DFT results

| Compound | Symmetry | Case | Method | Result |
|---|---|---|---|---|
| cubic La2O3 | - | Nb incorporated on the La sublattice (site 1 of 2), 1 out of 16 | PBEsol+DMFT | largest lasting moment of a d shell in the paramagnet 1.747 μB; largest instantaneous moment of a d shell 2.073 μB |
| Li2NiO2 | - | (0001) film, about 10 Å thick, with Ag for the outermost Li | PBEsol+DMFT | largest lasting moment of a d shell in the paramagnet 1.814 μB; largest instantaneous moment of a d shell 1.869 μB; mass enhancement of the quasiparticles 1.714 |
| cubic Cr4TaTi | F-43m, #216 | Hf incorporated on the Ti sublattice, 1 out of 4 | PBEsol+DMFT | largest lasting moment of a d shell in the paramagnet 0.187 μB; largest instantaneous moment of a d shell 1.979 μB |
| trigonal Nb2ZrCN2 | P-3m1, #164 | Ta incorporated on the Zr sublattice, 1 out of 4 | PBEsol+DMFT | largest lasting moment of a d shell in the paramagnet 0.032 μB; largest instantaneous moment of a d shell 1.645 μB |